[revTPSS] Al1 B5 N6 (Amm2) (remark: doubtful: it includes the strain energy of another functional's geometry): ΔHf = -0.93 eV per atom
[rev-vdW-DF2] As1 Ge1 P1 Pb1 (R3m): ΔHf = 0.15 eV per atom
[LDA] Au6 Sb1 Sn1 (Pmm2) (remark: doubtful: it includes the strain energy of another functional's geometry): ΔHf = 0.02 eV per atom
[PBE] Nb1 Se8 Ta2 W1 (P3m1) (remark: doubtful: it includes the strain energy of another functional's geometry): ΔHf = -0.73 eV per atom